Calculated properties

When Bi2Ga2Au7Mg in C2/m, monoclinic is calculated with r2SCAN meta-GGA, the Bader volume averaged over Mg sites is 5.7 Å^3, the Bader volume averaged over Au sites is 23.0 Å^3, the Bader volume averaged over Ga sites is 15.8 Å^3 and the Bader volume averaged over Bi sites is 26.5 Å^3.

When Ca2BrClF2 in P4mm, tetragonal is calculated with r²SCAN+rVV10, the E_form is -3.46 eV atom⁻¹.